## a-In–Ga–Zn–O with cation ratio In:Ga:Zn = 5:1:3, O atom (bonded to 4 In; to 4 In and 1 Zn without the defect; 3.47 Å from the defect) at an O vacancy holding two H (charge 0; as two H on metals; the missing O was bonded to 2 In and 2 Zn; nearest metals In at 2.1 Å, Zn at 2.3 Å, In at 2.4 Å, Zn at 2.6 Å and Zn at 3.7 Å)
r2SCAN meta-GGA results
remark: not checked against measurements; a learned potential made the glass; with the core hole its sign may differ
initial-state chemical shift of the O 1s binding energy from its mean in the defect-free film: -0.16 eV
O 1s binding energy shift in the initial-state approximation, relative to the same atom without the defect: -0.52 eV

## polar Pca2_1 Hf0.5Zr0.5O2(001) slab between the (0001) faces of two zirconium electrodes shorted together, 8 cation planes thick, ordered alloy, hcp Zr strained to fit the film, abrupt single-domain model, polarization counted from cubic fluorite, polarized from bottom to top, with one O moved from the film's outermost layer into the electrode at the bottom interface, one per 79 Å², neutral cell
r2SCAN+rVV10 results
remark: this method missed its lab check; the electrode is strained by up to 6.6%; an electrode reconstructed
energy to transfer that O atom into the electrode: -0.01 eV

## In-Ga-O in the amorphous phase (In:Ga at. ratio 1:5), O atom (bonded to 2 Ga; to 3 Ga without the defect; 1.63 Å from the defect) at an O vacancy (charge +2; the missing O was bonded to 3 Ga; nearest metals Ga at 1.8 Å, Ga at 2.0 Å, Ga at 2.3 Å, Ga at 2.5 Å and Ga at 3.2 Å)
HSE06 on r2SCAN geometries results
remark: such values missed their lab check; a learned potential made the glass; includes a lasting rearrangement of the glass
¹⁷O QCC (C_Q): -5.43 MHz

## Al_Si defect near the polar-face SiO2/4H-SiC interface, 1.3 Å into the amorphous SiO2 from interface 2, the C face, (000-1), of 4H-SiC against SiO2, at a site bonded to 1 C + 3 O
HSE06 hybrid DFT results
remark: one site in one model; this method missed its lab check
optical transition level for charge 0 → -1 above E_V of 4H-SiC: 1.21 eV
Franck-Condon shift in the final state of the 0 → -1 charge transition: 0.85 eV
mass-weighted atomic displacement on charge capture or emission, ΔQ (0/-1): 1.9 amu^½ Å

## the reaction Pt(CH3)2(CO)2(g) + O2(g) → Pt(s) + 4 CO(g) + 3 H2(g)
CCSD(T) with measured sublimation enthalpies results
reaction enthalpy at 298 K: -2.19 eV

## GaN(10-10):OH,H (one OH per top Ga, one H per top N) with 6.1 OH nm⁻² → F, cell area 0.99 nm²
r2SCAN+rVV10 results
remark: from a provisional projection
mean ICOHP for F-Ga pairs where the added F binds to 1 Ga: -7.03 eV
mean BO(F–Ga) by ICOBI, added F bonded to 1 Ga: 0.65

## amorphous In-Zn oxide (In:Zn = 1:5), In atom (bonded to 4 O; to 5 O without the defect; 2.42 Å from the defect) at an O vacancy with one H 2.3 Å away (charge -1; as H on metal; the missing O was bonded to 1 In and 4 Zn; the metals nearest to the vacant site are Zn at 1.5 Å, Zn at 1.7 Å, Zn at 2.0 Å, Zn at 2.4 Å and In at 2.4 Å)
LAK on r2SCAN geometries results
remark: such values missed their lab check, which had only other elements; a learned potential made the glass; it may ionize in a larger cell; metals trap two of the electrons, and in HSE06 such forms are almost never as stable as charge +1
¹¹⁵In NMR quadrupolar coupling parameter C_Q: 147 MHz

## amorphous Ga-Zn oxide (Ga:Zn = 5:1), O atom (bonded to 2 Ga and 1 Zn; 3.36 Å from the defect) at an O vacancy holding two H (charge +2; as one H on metal and a hydroxyl; the missing O was bonded to 2 Ga and 1 Zn; nearest metals Ga at 1.8 Å, Ga at 2.1 Å, Zn at 2.5 Å, Ga at 2.9 Å and Ga at 3.1 Å)
r2SCAN meta-GGA results
remark: such values missed their lab check; a learned potential made the glass
¹⁷O QCC (C_Q): 5.89 MHz
EFG tensor asymmetry: 0.21

## clean α-Al2O3(0001) surface, Br atom (bonded to Ti, and to Al of the surface; Br-Ti 2.77 Å, Br-surface Al 2.39 Å; one of 2 alike) of intact adsorbed TiBr4, θ = 0.73 nm⁻²
r2SCAN ΔSCF on r2SCAN+rVV10 geometries results
remark: not checked against measurements; partly dissociated, with a bond stretched by over 18%
E_B(Br 3d5/2) − E_B(Br 3d5/2, Br bonded to Ti in TiBr4 gas): -1.70 eV
initial-state contribution to the Br 3d5/2 core-level shift relative to Br bonded to Ti in gas-phase TiBr4: -0.94 eV
final-state relaxation contribution to the Br 3d5/2 chemical shift from bromine bonded to titanium in the free TiBr4 molecule: -0.76 eV

## IrH(PF3)4 adsorbed on Ir(111) with an N precoverage of 3.7 nm⁻², A = 1.61 nm²
rev-vdW-DF2 results
remark: an adsorbed state may be short-lived
r_max(Ir–P), adsorbate-internal bonds: 2.25 angstrom
r_max(F–P), adsorbate-internal bonds: 1.58 angstrom
Ir-H bond length of the adsorbed species: 1.66 angstrom

## Si-O bond-cleavage reaction of Si(C(CH3)3)(OH)2-OSiH3 with H3PO4 in aqueous medium (cluster model of low-k film or silane monolayer), 3 additional explicit water molecules, 1 M etchant, associative mechanism
ωB97M-V/SMD//B3LYP-D4 results
remark: this method missed its lab check
ΔG(separated reactants → reactant complex) at 25 °C: 18.0 kJ/mol
Gibbs free energy difference ΔG at 25 °C of transition state 1 (Si-O formation accompanied by H transfer) with respect to the sum of the isolated reactants: 86.7 kJ/mol
ΔG of the first intermediate (adduct) vs. separated reactants at 25 °C: 63.1 kJ/mol
Gibbs free energy change from the separated reactants to the second intermediate, an adduct, at 25 °C: 100.6 kJ/mol
ΔG(separated reactants → adduct IM3) at 25 °C: 88.3 kJ/mol
G(TS4) − G(separated reactants) for Si-O cleavage at 25 °C: 88.4 kJ/mol

## loss of one H atom from adsorbed CCHCHCHC to the Al/Ru-terminated RuAl(110) surface, leaving CCHCHCC* and H*
harmonic transition-state theory on optB88-vdW//rev-vdW-DF2 results
remark: the same calculation in rev-vdW-DF2 missed its lab check on barriers
decadic logarithm of the forward rate coefficient in s⁻¹ at 200 °C: -0.3
decadic logarithm of the forward rate coefficient in s⁻¹ at 300 °C: 2.1
decadic logarithm of the forward rate coefficient in s⁻¹ at 400 °C: 3.8
common logarithm of the rate constant of the back reaction in s⁻¹ per site, at 300 °C and unit coverages: 4.6